When As3Co2Ni2P (space group Pmm2) (20 GPa) is calculated with DFT (LDA), the electronic DOS in a window of about ±0.2 eV centered on the Fermi energy is 0.539 states/eV per atom.